Computed values

PBEsol run on Zr4TaN4 in I4/m, (001) surface, 6.9 Å film finished: work function Φ = 3.1 eV
r²SCAN+SOC run on TaSn(001) in P2_13, cubic, film thickness 10.8 Å finished: work function Φ = 4.1 eV
vdW-DF run on Y3Zn2Ga(11-20) in P-3m1, trigonal, film thickness 10.0 Å finished: work function Φ = 2.9 eV
rev-vdW-DF2 run on SrRh2Bi2(010) in P2_1/m, monoclinic, film thickness 9.5 Å finished: work function Φ = 4.0 eV
PBEsol run on K2OsBr6 (potassium hexabromoosmate) in C2/m, monoclinic, (110) facet, film thickness 17.6 Å finished: work function Φ = 5.2 eV
HSE06 run on TaWC2(11-20) in P-6m2, hexagonal, film thickness 7.4 Å finished: work function Φ = 4.4 eV
r2SCAN run on CaCo4As2, film with its surfaces parallel to the (100) planes, thickness t ≈ 14 Å (ordered-cell indices), Bi substitution at the outermost As sites (remark: doubtful) finished: work function Φ = 4.1 eV
PBEsol run on CdZnO2(010) in Cmc2_1, orthorhombic, film thickness 19.0 Å finished: work function Φ = 5.5 eV
r2SCAN run on Hf5Te4(101) in I4/m, tetragonal, film thickness 7.0 Å finished: work function Φ = 3.8 eV
PBEsol run on Pd8Au3(001) in C2/m, monoclinic, film thickness 9.7 Å finished: work function Φ = 5.0 eV
PBEsol run on HfZrAg(100) in I4mm, tetragonal, film thickness 8.0 Å finished: work function Φ = 3.5 eV
SOGGA run on ScTeSe(010) in Cmcm, orthorhombic, film thickness 7.2 Å finished: work function Φ = 5.8 eV
PBEsol run on Ni4ZnO5(001) in Immm, orthorhombic, film thickness 21.9 Å (remark: not the ground state; doubtful: the cells may be in different spin or electronic states, so their differences needn't come from the stated change) finished: work function Φ = 4.6 eV
PBEsol run on Y2SbTe in R-3m, (11-20) surface, 8.6 Å film finished: work function Φ = 3.5 eV
LDA run on Mg4Pt5Al in P4/mmm, (110) surface, 8.3 Å film finished: work function Φ = 4.2 eV
GAM run on Ti3Au5(110) in P4/mmm, tetragonal, film thickness 12.0 Å finished: work function Φ = 4.4 eV
mBEEF run on InBiS, iodine-on-sulfur substitution (I_S) in a sheet, on 1 of 12 sublattice sites (remark: doubtful: a missing or small moment may come from starting with too little spin, or none) finished: work function Φ = 3.8 eV
PBEsol run on LaTaGe, film with its surfaces parallel to the (100) planes, thickness t ≈ 8 Å (ordered-cell indices), Sc substitution at the outermost La sites finished: work function Φ = 4.1 eV
r2SCAN run on Y3PtGa3Sn2(10-10) in P-62m, hexagonal, film thickness 18.8 Å finished: work function Φ = 3.3 eV
mBEEF run on Ag3Te(0001) in P6_3/mmc, hexagonal, film thickness 7.1 Å finished: work function Φ = 4.2 eV
r²SCAN+rVV10 run on Co3PtNi3(0001) in P6_3/m, hexagonal, film thickness 4.1 Å finished: work function Φ = 5.1 eV
PBEsol run on In5Ge, film with its surfaces parallel to the (010) planes, thickness ≈ 8 Å, Ga substituted for the outermost In finished: work function Φ = 4.2 eV
PBEsol run on Ni2AuIn(10-10) in P6mm, hexagonal, film thickness 10.2 Å finished: work function Φ = 4.5 eV
PBEsol run on Ti4WCo3(110) in P4/mmm, tetragonal, film thickness 10.7 Å finished: work function Φ = 4.3 eV
AM05 run on La5FeAg2 in Pbam, (010) surface, 18.3 Å film finished: work function Φ = 2.3 eV
r2SCAN run on Ti4FeRh(110) in P4/mmm, tetragonal, film thickness 4.2 Å finished: work function Φ = 4.1 eV
vdW-DF3-opt1 run on MgRh2Zn2, film with its surfaces parallel to the (100) planes, thickness t ≈ 14 Å (ordered-cell indices), Al substitution at the outermost Zn sites finished: work function Φ = 4.4 eV
PBEsol run on Zn2Al7(10-10) in P-31m, trigonal, film thickness 4.2 Å finished: work function Φ = 4.3 eV
PBEsol run on CaAg2In, film with its surfaces parallel to the (10-10) planes, thickness t ≈ 8 Å (ordered-cell indices), Cd substitution at the outermost Ag sites finished: work function Φ = 3.4 eV
HSEsol+SOC run on CaPt3P(100) in I4mm, tetragonal, film thickness 8.0 Å finished: work function Φ = 4.0 eV
r2SCAN run on NiYb, film with its surfaces parallel to the (010) planes, approximately 10 Å thick (remark: doubtful) finished: work function Φ = 3.3 eV
HSE06 run on CsF2(001) in I4/mmm, tetragonal, film thickness 7.1 Å finished: work function Φ = 7.4 eV